HBr on unpassivated Si(111) (2×2) with adatoms and rest atoms, non-dissociative adsorption, θ = 0.65 nm⁻² / r²SCAN+rVV10 (remark: at best metastable, as a reacted form is lower in r2SCAN+rVV10) / shortest bond from adsorbate H to surface Si 1.84 Å / maximum adsorption-induced Br–H bond length change 0.210 Å